Calculations on Mn3Pd7 (C2/m) with r2SCAN yield an elongation of the Wulff shape of 1, an equilibrium morphology flatness of 1, a fractional area of the dominant set of symmetry-equivalent faces on the Wulff polyhedron of 35 %, a ⟨γ⟩_Wulff of 1.587 J m-2, a formation energy of a 5-nanometer particle of -0.221 eV/atom and an ECS sphericity of 0.93. Calculations on TiWNi6 (P-6m2) with r2SCAN yield an elongation of the Wulff shape of 1, an equilibrium morphology flatness of 1, a fractional area of the dominant set of symmetry-equivalent faces on the Wulff polyhedron of 35 %, a ⟨γ⟩_Wulff of 2.58 J m-2, a formation energy of a 5-nanometer particle of -0.010 eV/atom and an ECS sphericity of 0.95. Calculations on TiMn2B4 (Immm) with r2SCAN yield an elongation of the Wulff shape of 1, an equilibrium morphology flatness of 1.22, a ⟨γ⟩_Wulff of 2.649 J m-2, a formation energy of a 5-nanometer particle of -0.528 eV/atom and an ECS sphericity of 0.90. With r2SCAN, we obtain for La2Co2Ag (Cmmm) an elongation of the Wulff shape of 1.02, an equilibrium morphology flatness of 1.391, a fractional area of the dominant set of symmetry-equivalent faces on the Wulff polyhedron of 20 %, a ⟨γ⟩_Wulff of 0.96 J m-2, a formation energy of a 5-nanometer particle of 0.087 eV/atom and an ECS sphericity of 0.93. Calculations on Cu3Sn (P63/mmc) with r2SCAN+rVV10 yield an elongation of the Wulff shape of 1.1, an equilibrium morphology flatness of 1, a fractional area of the dominant set of symmetry-equivalent faces on the Wulff polyhedron of 42 %, a ⟨γ⟩_Wulff of 1.298 J m-2, a formation energy of a 5-nanometer particle of 0.147 eV/atom and an ECS sphericity of 0.95. With r2SCAN+rVV10, we obtain for Ce2ZnBi4 (P-4m2) (remark: with most of the surface rearranged) an elongation of the Wulff shape of 1.12, an equilibrium morphology flatness of 1, a ⟨γ⟩_Wulff of 0.77 J m-2 and a formation energy of a 5-nanometer particle of -0.498 eV/atom. Calculations on Ta3Cd2N (P4132) with r2SCAN yield an elongation of the Wulff shape of 1, an equilibrium morphology flatness of 1, a fractional area of the dominant set of symmetry-equivalent faces on the Wulff polyhedron of 47 %, a ⟨γ⟩_Wulff of 1.99 J m-2, a formation energy of a 5-nanometer particle of -0.084 eV/atom and an ECS sphericity of 0.97. With r2SCAN, we obtain for soda niter (NaNO3) an elongation of the Wulff shape of 1, an equilibrium morphology flatness of 1.45, a fractional area of the dominant set of symmetry-equivalent faces on the Wulff polyhedron of 89 %, a ⟨γ⟩_Wulff of 0.21 J m-2, a formation energy of a 5-nanometer particle of -0.978 eV/atom and an ECS sphericity of 0.825. With r2SCAN+rVV10, we obtain for AgCd2AlS4 (I-42m) an elongation of the Wulff shape of 1.06, an equilibrium morphology flatness of 1, a fractional area of the dominant set of symmetry-equivalent faces on the Wulff polyhedron of 44 %, a ⟨γ⟩_Wulff of 0.651 J m-2, a formation energy of a 5-nanometer particle of -0.730 eV/atom and an ECS sphericity of 0.94. With r2SCAN, we obtain for DyPt2Si2 (P4/nmm) an elongation of the Wulff shape of 1.07, an equilibrium morphology flatness of 1, a fractional area of the dominant set of symmetry-equivalent faces on the Wulff polyhedron of 48 %, a ⟨γ⟩_Wulff of 1.38 J m-2, a formation energy of a 5-nanometer particle of -0.988 eV/atom and an ECS sphericity of 0.95. With r2SCAN, we obtain for SmHf2Rh3 (P4/mmm) an elongation of the Wulff shape of 1, an equilibrium morphology flatness of 1.186, a fractional area of the dominant set of symmetry-equivalent faces on the Wulff polyhedron of 27 %, a ⟨γ⟩_Wulff of 1.50 J m-2, a formation energy of a 5-nanometer particle of -0.663 eV/atom and an ECS sphericity of 0.93. With r2SCAN, we obtain for La2NiGaSi2 (Imm2) an elongation of the Wulff shape of 1.14, an equilibrium morphology flatness of 1.029, a ⟨γ⟩_Wulff of 1.12 J m-2, a formation energy of a 5-nanometer particle of -0.596 eV/atom and an ECS sphericity of 0.93. With r2SCAN, we obtain for V5Sb4 (I4/m) an elongation of the Wulff shape of 1.99, an equilibrium morphology flatness of 1, a fractional area of the dominant set of symmetry-equivalent faces on the Wulff polyhedron of 71 %, a ⟨γ⟩_Wulff of 0.70 J m-2, a formation energy of a 5-nanometer particle of -0.081 eV/atom and an ECS sphericity of 0.83. With r2SCAN, we obtain for Ti5NbC3 (C2/m) (remark: with most of the surface rearranged) an elongation of the Wulff shape of 1.16, an equilibrium morphology flatness of 1, a fractional area of the dominant set of symmetry-equivalent faces on the Wulff polyhedron of 25 %, a ⟨γ⟩_Wulff of 2.59 J m-2, a formation energy of a 5-nanometer particle of -0.437 eV/atom and an ECS sphericity of 0.94. Calculations on Gd5Y3O12 (I212121) with r2SCAN+rVV10 yield an elongation of the Wulff shape of 1.002, an equilibrium morphology flatness of 1, a ⟨γ⟩_Wulff of 1.21 J m-2, a formation energy of a 5-nanometer particle of -3.666 eV/atom and an ECS sphericity of 0.86. With r2SCAN, we obtain for Sc6CN2 (C2/m) an elongation of the Wulff shape of 1, an equilibrium morphology flatness of 1.13, a ⟨γ⟩_Wulff of 1.31 J m-2 and a formation energy of a 5-nanometer particle of -0.958 eV/atom. With r2SCAN, we obtain for rhombohedral Al4C3 (R-3m) an elongation of the Wulff shape of 1, an equilibrium morphology flatness of 1.24, a fractional area of the dominant set of symmetry-equivalent faces on the Wulff polyhedron of 60 %, a ⟨γ⟩_Wulff of 1.472 J m-2, a formation energy of a 5-nanometer particle of -0.069 eV/atom and an ECS sphericity of 0.84. With r2SCAN+rVV10, we obtain for Ta2Co (I4/mcm) an elongation of the Wulff shape of 1.01, an equilibrium morphology flatness of 1, a ⟨γ⟩_Wulff of 3.25 J m-2, a formation energy of a 5-nanometer particle of 0.193 eV/atom, an ECS sphericity of 0.97 and a relative area of the {001} form in the equilibrium morphology of 3.9 %. Calculations on K2SrNb2O7 (I4/mmm) with r2SCAN+rVV10 yield an elongation of the Wulff shape of 1, an equilibrium morphology flatness of 2.64, a fractional area of the dominant set of symmetry-equivalent faces on the Wulff polyhedron of 59 %, a ⟨γ⟩_Wulff of 0.62 J m-2, a formation energy of a 5-nanometer particle of -2.861 eV/atom and an ECS sphericity of 0.77. With r2SCAN+rVV10, we obtain for ScIr2Sn2 (Pmmn) an elongation of the Wulff shape of 1.02, an equilibrium morphology flatness of 1.04, a fractional area of the dominant set of symmetry-equivalent faces on the Wulff polyhedron of 31 %, a ⟨γ⟩_Wulff of 1.54 J m-2, a formation energy of a 5-nanometer particle of -0.428 eV/atom and an ECS sphericity of 0.94. With r2SCAN, we obtain for Ti4CN3 (Pm-3m) an elongation of the Wulff shape of 1, an equilibrium morphology flatness of 1, a ⟨γ⟩_Wulff of 1.518 J m-2 and a formation energy of a 5-nanometer particle of -1.591 eV/atom. Calculations on Gd2TiO5 (Pnma) with r2SCAN+rVV10 yield an elongation of the Wulff shape of 1.172, an equilibrium morphology flatness of 1.11, a fractional area of the dominant set of symmetry-equivalent faces on the Wulff polyhedron of 48 %, a ⟨γ⟩_Wulff of 1.19 J m-2, a formation energy of a 5-nanometer particle of -3.578 eV/atom and an ECS sphericity of 0.89. Calculations on Pb3CuGe5O14 (C2/c) with r2SCAN yield an elongation of the Wulff shape of 1.23, an equilibrium morphology flatness of 1.01, a fractional area of the dominant set of symmetry-equivalent faces on the Wulff polyhedron of 40 %, a ⟨γ⟩_Wulff of 0.82 J m-2, a formation energy of a 5-nanometer particle of -1.519 eV/atom and an ECS sphericity of 0.91. Calculations on V6MnSi (Pm-3) with r2SCAN yield an elongation of the Wulff shape of 1, an equilibrium morphology flatness of 1, a fractional area of the dominant set of symmetry-equivalent faces on the Wulff polyhedron of 45 %, a ⟨γ⟩_Wulff of 2.664 J m-2, a formation energy of a 5-nanometer particle of -0.027 eV/atom and an ECS sphericity of 0.98.